Computed values

Task: estimate the PBEsol+DMFT result for the (101) surface of V6Ga2C [I4/mmm] (13.2 Å film).
Answer: largest screened d-shell local moment in the paramagnetic phase 0.432 μB, largest equal-time local magnetic moment of any d shell 1.984 μB and QP mass enhancement 1.365

Q: What does HSE give for yttrium niobate (010) [#13] (16.2 Å slab)?
A: The E$_{vac}$ − E$_{VBM}$ is 8.13 eV.

Q: What does PBEsol+DMFT give for the (0001) surface of La2Pd6Al [R-3m] (5.8 Å film)?
A: The largest screened d-shell local moment in the paramagnetic phase is 0.011 μB, the largest equal-time local magnetic moment of any d shell is 0.671 μB and the QP mass enhancement is 1.009.

Q: What does r2SCAN+SOC give for P replacing Te (P$_{Te}$) in chalcopyrite silver indium telluride (1 out of 16) (remark: doubtful: it includes the strain energy of another functional's geometry)?
A: The ΔE$_{sub}$ is 1.08 eV.